Rb2RuTa3O12 in R-3m by r²SCAN -> 4p-projected electron count per Rb site in the occupied bands 6.0, centre of gravity of the occupied Rb 4p states with respect to the top of the valence band -9.61 eV, 4d-projected electron count per Ru site in the occupied bands 5.3, centre of gravity of the occupied Ru 4d states with respect to the top of the valence band -5.53 eV, 5d-projected electron count per Ta site in the occupied bands 2.3, centre of gravity of the occupied Ta 5d states with respect to the top of the valence band -3.92 eV
SnInZn4 in F-43m by r²SCAN -> 5s-projected electron count per Sn site in the occupied bands 1.8, DOS-weighted average of E − EF over occupied Sn 5s states -6.83 eV, 5p-projected electron count per Sn site in the occupied bands 3.1, DOS-weighted average of E − EF over occupied Sn 5p states -3.84 eV